{"compound": "InGaZnO4 in the amorphous phase", "system": "Ga atom (bonded to 5 O; 3.82 Å from the defect) at interstitial H (charge -1; as H on metal; nearest metals Ga at 1.7 Å, Zn at 1.8 Å, Ga at 2.9 Å, Zn at 2.9 Å and Ga at 3.2 Å)", "method": "HSE06 on r²SCAN geometries", "remark": "such values missed their lab check; a learned potential made the glass; usually not the lowest form at this charge", "quadrupole coupling C_Q of ⁷¹Ga [MHz]": 27.4}